At the PBEsol, for the best-conducting or the mean polarisation level, Sc2ZrAlC2 in P63/mmc (wavelength: 633, thickness: 10) (remark: above a zero of ε1 at 2.21 eV that is too damped to count) shows an energy of the lowest plasmon for the best-conducting or the mean polarisation of 15.17 eV. At the r2SCAN level, tetragonal MgIr4Al3 in P4/mmm, tetragonal shows a plasma energy in r2SCAN of 5.96 eV, a resistivity at 300 K of a square wire 8 nm wide in r2SCAN of 13.2 μΩ cm, a phonon-limited resistivity at 77 K by Ziman's formula of 0.22 μΩ cm, a rise of the phonon-limited resistivity with temperature at 300 K in r2SCAN of 0.39 % per K, a Drude lifetime of the electrons at 300 K in r2SCAN of 84.7 fs and a ratio of the highest to the lowest resistivity by direction in r2SCAN of 1.06. At the HSE06 level, CsKNa2Te2 in P4mm shows a calculated band gap of 2.7 eV. According to r2SCAN, cubic Li2PdPb in F-43m, cubic has a highest vibration at Γ, without the longitudinal shift of 347 cm⁻¹, a lowest optical vibration of 119 cm⁻¹ and a root-mean-square frequency of the vibrations of 221 cm⁻¹. At the HSE06 level, rhombohedral LuCu2Se2I in R3m, rhombohedral shows a calculated band gap of 1.9 eV. According to r2SCAN, tetragonal Sr2BiH in P4/nmm, tetragonal has a density of 5.66 g/cm³ and an energy above competing phases of -23 meV/atom. According to r2SCAN, cubic BaCuSi in P2_13, cubic has a volume of 24 Å³ per atom. According to LDA, rhombohedral Ti2B2C in R-3m, rhombohedral has a net magnetic moment of 0.0 μB per atom.